Simulation summary

ClLi$_{2}$RbTe (I4mm, #107) by r2SCAN+rVV10 => valence-band separation E$_{v1}$ − E$_{v2}$ 0.49 eV
Co$_{4}$S$_{8}$Sn (F$\bar{4}$3m, #216) by DFT (r2SCAN) => valence-band separation E$_{v1}$ − E$_{v2}$ 0.00 eV
Br$_{2}$CdCl$_{6}$Na$_{6}$ (Fm$\bar{3}$m, #225) by r2SCAN+rVV10 => valence-band separation E$_{v1}$ − E$_{v2}$ 0.00 eV
C$_{18}$H$_{13}$ClN$_{2}$O (P$\bar{1}$, #2) by r2SCAN+rVV10 => valence-band separation E$_{v1}$ − E$_{v2}$ 0.04 eV
Ir$_{2}$S$_{3}$ (iridium(III) sulfide) (Pbcn, #60) by DFT (r2SCAN) => valence-band separation E$_{v1}$ − E$_{v2}$ 0.10 eV
hexagonal RbMgF3 (P63/mmc) by DFT (r2SCAN) => valence-band separation E$_{v1}$ − E$_{v2}$ 0.00 eV
Mg$_{2}$Nb$_{2}$O$_{7}$ (P$\bar{1}$, #2) by DFT (r2SCAN) => valence-band separation E$_{v1}$ − E$_{v2}$ 0.01 eV
CsLiMgPo$_{2}$ (I$\bar{4}$m2, #119) by r2SCAN+rVV10 => valence-band separation E$_{v1}$ − E$_{v2}$ 0.00 eV
Li$_{3}$S$_{3}$Sm (R$\bar{3}$, #148) by DFT (r2SCAN) => valence-band separation E$_{v1}$ − E$_{v2}$ 0.01 eV
Na3La9O3(BO3)8 (P-62m) by DFT (r2SCAN) => valence-band separation E$_{v1}$ − E$_{v2}$ 0.42 eV
Ag$_{9}$BS$_{6}$ (P1, #1) by DFT (r2SCAN) => valence-band separation E$_{v1}$ − E$_{v2}$ 0.03 eV
AsHgO$_{3}$ (P$\bar{3}$1m, #162) by DFT (r2SCAN) => valence-band separation E$_{v1}$ − E$_{v2}$ 0.77 eV
SiCH2Cl3 (P21/c) by r2SCAN+rVV10 => valence-band separation E$_{v1}$ − E$_{v2}$ 0.00 eV
C$_{11}$H$_{16}$N$_{2}$O$_{4}$S (P2$_{1}$, #4) by r2SCAN+rVV10 => valence-band separation E$_{v1}$ − E$_{v2}$ 0.24 eV
AsFr$_{2}$Na (P6$_{3}$/mmc, #194) by r2SCAN+rVV10 => valence-band separation E$_{v1}$ − E$_{v2}$ 0.00 eV
Dy$_{3}$Rb$_{3}$S$_{8}$Te (R$\bar{3}$m, #166) by r2SCAN+rVV10 => valence-band separation E$_{v1}$ − E$_{v2}$ 0.53 eV
CdSiTe$_{4}$Tl$_{2}$ (I$\bar{4}$2m, #121) by r2SCAN+rVV10 => valence-band separation E$_{v1}$ − E$_{v2}$ 0.37 eV
BaSe$_{4}$ThTl$_{2}$ (P2/m, #10) by r2SCAN+rVV10 => valence-band separation E$_{v1}$ − E$_{v2}$ 0.85 eV
LaPTe (Pnma) by r2SCAN+rVV10 => valence-band separation E$_{v1}$ − E$_{v2}$ 0.00 eV
LaMgH5 (Cmcm) by DFT (r2SCAN) => valence-band separation E$_{v1}$ − E$_{v2}$ 0.67 eV
K$_{2}$S$_{4}$Se$_{5}$ (P1, #1) by r2SCAN+rVV10 => valence-band separation E$_{v1}$ − E$_{v2}$ 0.39 eV
HRb$_{2}$SbZn (P2$_{1}$/m, #11) by r2SCAN+rVV10 => valence-band separation E$_{v1}$ − E$_{v2}$ 0.00 eV
Ag$_{3}$FS (P2$_{1}$/c, #14) by DFT (r2SCAN) => valence-band separation E$_{v1}$ − E$_{v2}$ 0.22 eV
2H-AlAuO$_{2}$ (P6$_{3}$/mmc, #194) by DFT (r2SCAN) => valence-band separation E$_{v1}$ − E$_{v2}$ 0.00 eV